With DFT (r2SCAN), we obtain for P at the Σ3(110) twist GB in bcc Mo (substituting for Mo, 2.37 solute atoms per nm²) (remark: the solute changed the boundary's structure) a d_min(P-Mo) of 2.55 Å, a Bader-analysis charge state of the phosphorus solute (negative = electrons gained) of -1.06 e and a dilation normal to the GB plane relative to the clean GB of -0.09 Å.